DFT results

Crystal & Space group & Case & Method & Result \\
\hline
covellite CuS & P63/mmc & - & TPSS & DOS within ~0.4 eV of EF 0.308 states/eV per atom \\
InGaAl2O6 & R3 & neutral Al vacancy (site 1 of 2), 40-atom cell & DFT-PBE & computed largest energy gap near the Fermi level 2.469 eV; computed highest occupied to lowest unoccupied eigenvalue gap 0.000 eV \\
Ti4PdPt3Sn2Si2 & Cmm2 & - & PBE0 & computed band gap 1.9 eV \\
SiGeN2O & P21 & - & DFT-PBEsol & ρ_calc 3.730 g cm⁻³; avg. NN distance rNN 1.698 Å; a-axis length 5.370 Å; cell length b 4.987 Å; c-axis lattice parameter 5.386 Å; ∠(a, c) of the conventional cell 116.7 degrees \\
HfZr2N3 & P-3m1 & neutral N vacancy (next to 6 Zr), 24-atom cell & DFT-PBE & DOS within ~0.4 eV of EF 0.354 states/eV per atom \\
LaScSb & I4/mmm & (100) surface, 9.0 Å film & DFT-PBE & E_vac − EF 2.6 eV \\
ScIn3O6 & R3 & - & DFT-PBEsol & average volume per atom 12 Å3/atom \\
In3Ga2As5 & Cm & neutral In(As) (site 5 of 5), 30-atom supercell & DFT (LDA) & computed highest occupied to lowest unoccupied eigenvalue gap 0.000 eV \\